Simulation summary

Within DFT-r2SCAN, GaAs (space group F-43m) doped with 8.1×10²⁰ cm⁻³ Cd occupying 3.7% of the Ga sublattice (neutral dopants arranged periodically, cell fixed to the undoped r2SCAN cell) (remark: the same calculation in HSE06 missed its lab check) is found to have a SOC-induced change in optical effective mass (undoped host, rigid bands, same hole concentration) of 23 %.

Within DFT-r2SCAN, Ge:Te (Fd-3m, [Te] = 6.8×10²⁰ cm⁻³, 1.56% of Ge sites) (periodic array of neutral dopants, at the undoped r2SCAN lattice, conduction band edge taken at L) (remark: the same calculation in HSE06 missed its lab check) is found to have a SOC-induced change in the optical effective mass (undoped host, rigid-band approximation, same electron concentration) of 0.0 %.

SiGe (space group F-43m) doped with 7.3×10²⁰ cm⁻³ Tl occupying 3.12% of the Si sublattice (long-range-ordered alloy, regularly spaced neutral dopants, constrained to the pristine r2SCAN cell) was studied in DFT-r2SCAN (remark: the same calculation in HSE06 missed its lab check), where its SOC-induced change in optical effective mass (undoped host, rigid bands, same hole concentration) equals 8 %.

3C-SiC (space group F-43m) doped with 3.0×10²¹ cm⁻³ B occupying 6.25% of the C sites (neutral dopants arranged periodically, cell fixed to the undoped r2SCAN cell) was studied in DFT-r2SCAN (remark: the same calculation in HSE06 missed its lab check), where its SOC-induced change in optical effective mass (undoped host, rigid bands, same hole concentration) equals 0.0 %.

3C-SiC (F-43m) with As on 3.12% of the Si sites (1.5×10²¹ cm⁻³) (periodic array of neutral dopants, at the undoped r2SCAN lattice) was studied in DFT-r2SCAN (remark: the same calculation in HSE06 missed its lab check), where its SOC-induced change in the optical effective mass (undoped host, rigid-band approximation, same electron concentration) equals 0.0 %.

Within DFT-r2SCAN, hexagonal GaN (P63mc) with Se substituting for 2.78% of the N atoms (1.2×10²¹ cm⁻³) (neutral dopants arranged periodically, cell fixed to the undoped r2SCAN cell) (remark: the same calculation in HSE06 missed its lab check) is found to have a SOC-induced change in the optical effective mass (undoped host, rigid-band approximation, same electron concentration) of 0.0 %.

Within DFT-r2SCAN, monoclinic β-Ga2O3 (C2/m) with 8.33% of the Ga atoms replaced by Ta (3.2×10²¹ cm⁻³) (periodic array of neutral dopants, site beside 6 O, at the undoped r2SCAN lattice) (remark: the same calculation in HSE06 missed its lab check; dopant states pin the Fermi level, so the carrier count is an estimate) is found to have a SOC-induced change in the optical effective mass (undoped host, rigid-band approximation, same electron concentration) of 0.0 %.

hexagonal GaN (P63mc) with Si substituting for 6.25% of the Ga atoms (2.7×10²¹ cm⁻³) (neutral dopants arranged periodically, cell fixed to the undoped r2SCAN cell) was studied in DFT-r2SCAN (remark: the same calculation in HSE06 missed its lab check), where its SOC-induced change in the optical effective mass (undoped host, rigid-band approximation, same electron concentration) equals 0.0 %.

Within DFT-r2SCAN, Ge:As (Fd-3m, [As] = 2.0×10²⁰ cm⁻³, 0.463% of Ge sites) (periodic array of neutral dopants, at the undoped r2SCAN lattice, conduction band edge taken at L) (remark: the same calculation in HSE06 missed its lab check) is found to have a SOC-induced change in the optical effective mass (undoped host, rigid-band approximation, same electron concentration) of 0.0 %.

Within DFT-r2SCAN, InAs (F-43m) with S on 3.7% of the As sites (6.6×10²⁰ cm⁻³) (periodic array of neutral dopants, at the undoped r2SCAN+rVV10 lattice) (remark: the same calculation in HSE06 missed its lab check) is found to have a SOC-induced change in the optical effective mass (undoped host, rigid-band approximation, same electron concentration) of 0.0 %.

Within DFT-r2SCAN, Si:Bi (Fd-3m, [Bi] = 2.3×10²⁰ cm⁻³, 0.463% of Si sites) (neutral dopants arranged periodically, cell fixed to the undoped r2SCAN cell) (remark: the same calculation in HSE06 missed its lab check) is found to have a SOC-induced change in the optical effective mass (undoped host, rigid-band approximation, same electron concentration) of 0.0 %.

Within DFT-r2SCAN, β-Ga2O3 (C2/m) with Ge on 2.5% of the Ga sites (9.5×10²⁰ cm⁻³) (periodic array of neutral dopants, site beside 4 O, at the undoped r2SCAN lattice, site symmetry m) (remark: the same calculation in HSE06 missed its lab check; another form is close in energy, and other methods may prefer it) is found to have a SOC-induced change in the optical effective mass (undoped host, rigid-band approximation, same electron concentration) of 0.0 %.

4H-SiC (P63mc) doped with 3.8×10²⁰ cm⁻³ N (0.781% of the C sublattice) (periodic array of neutral dopants, site beside 4 Si (hexagonal), at the undoped r2SCAN lattice, site symmetry 3m) was studied in DFT-r2SCAN (remark: the same calculation in HSE06 missed its lab check; another form is close in energy, and other methods may prefer it), where its SOC-induced change in the optical effective mass (undoped host, rigid-band approximation, same electron concentration) equals 0.0 %.

Within DFT-r2SCAN, InP (F-43m) with Ge on 6.25% of the P sites (1.2×10²¹ cm⁻³) (periodic array of neutral dopants, at the undoped r2SCAN+rVV10 lattice) (remark: the same calculation in HSE06 missed its lab check) is found to have a SOC-induced change in optical effective mass (undoped host, rigid bands, same hole concentration) of 4 %.

heavily Sb-doped 4H-SiC (P6_3mc) with 2.78% substitution on the C sublattice (1.3×10²¹ cm⁻³) (periodic array of neutral dopants, site beside 4 Si (hexagonal), at the undoped r2SCAN lattice, site symmetry 3m) was studied in DFT-r2SCAN (remark: the same calculation in HSE06 missed its lab check; another form is close in energy, and other methods may prefer it), where its SOC-induced change in the optical effective mass (undoped host, rigid-band approximation, same electron concentration) equals 0.0 %.

Within DFT-r2SCAN, monoclinic β-Ga2O3 (C2/m) with 2.78% of the O atoms replaced by Cl (1.6×10²¹ cm⁻³) (periodic array of neutral dopants, site beside 3 Ga (1 of them tetrahedral), at the undoped r2SCAN lattice, site symmetry m) (remark: the same calculation in HSE06 missed its lab check) is found to have a SOC-induced change in the optical effective mass (undoped host, rigid-band approximation, same electron concentration) of 0.0 %.

the P6₃mc phase of GaN with 1.39% of its nitrogen atoms replaced by sulfur (6.1×10²⁰ cm⁻³) (neutral dopants arranged periodically, cell fixed to the undoped r2SCAN cell) was studied in DFT-r2SCAN (remark: the same calculation in HSE06 missed its lab check), where its SOC-induced change in the optical effective mass (undoped host, rigid-band approximation, same electron concentration) equals 0.0 %.

Within r2SCAN on r2SCAN+rVV10 geometries, 2H-MoSe2:Re (P63/mmc, 12.5% Mo-site substitution, [Re] = 2.0×10²¹ cm⁻³) (bulk layered material, neutral dopants in a periodic supercell, r2SCAN+rVV10 lattice constants of the pristine host) (remark: the same calculation in HSE06 missed its lab check) is found to have a SOC-induced change in the optical effective mass (undoped host, rigid-band approximation, same electron concentration) of 2 %.

crystalline SiGe (F-43m) containing 6.25 P_Ge impurities per hundred Ge sites (1.5×10²¹ cm⁻³) (long-range-ordered alloy, regularly spaced neutral dopants, constrained to the pristine r2SCAN cell) was studied in DFT-r2SCAN (remark: the same calculation in HSE06 missed its lab check), where its SOC-induced change in the optical effective mass (undoped host, rigid-band approximation, same electron concentration) equals 0.0 %.

Within DFT-r2SCAN, InP (space group F-43m) doped with 3.1×10²⁰ cm⁻³ Si occupying 1.56% of the In sublattice (periodically repeated neutral impurities, r2SCAN+rVV10 lattice of the pure host) (remark: the same calculation in HSE06 missed its lab check) is found to have a SOC-induced change in the optical effective mass (undoped host, rigid-band approximation, same electron concentration) of 0.0 %.

2H-MoSe2 (P63/mmc) with Nb on 3.12% of the Mo sites (5.0×10²⁰ cm⁻³) (bulk layered crystal, periodic array of neutral dopants, at the undoped r2SCAN+rVV10 lattice) was studied in r2SCAN on r2SCAN+rVV10 geometries (remark: the same calculation in HSE06 missed its lab check), where its SOC-induced change in optical effective mass (undoped host, rigid bands, same hole concentration) equals 0.0 %.

Within DFT-r2SCAN, InP (space group F-43m) doped with 3.1×10²⁰ cm⁻³ Be occupying 1.56% of the In sublattice (periodically repeated neutral impurities, r2SCAN+rVV10 lattice of the pure host) (remark: the same calculation in HSE06 missed its lab check) is found to have a SOC-induced change in optical effective mass (undoped host, rigid bands, same hole concentration) of 14 %.

Within DFT-r2SCAN, monoclinic β-Ga2O3 (C2/m) with 2.78% of the O atoms replaced by H (1.6×10²¹ cm⁻³) (periodic array of neutral dopants, site beside 3 Ga (1 of them tetrahedral), at the undoped r2SCAN lattice, site symmetry m) (remark: the same calculation in HSE06 missed its lab check; another form is close in energy, and other methods may prefer it) is found to have a SOC-induced change in the optical effective mass (undoped host, rigid-band approximation, same electron concentration) of 0.0 %.

Within DFT-r2SCAN, 3C-SiC (space group F-43m) doped with 1.8×10²¹ cm⁻³ Ga occupying 3.7% of the Si sites (neutral dopants arranged periodically, cell fixed to the undoped r2SCAN cell) (remark: the same calculation in HSE06 missed its lab check) is found to have a SOC-induced change in optical effective mass (undoped host, rigid bands, same hole concentration) of 0.0 %.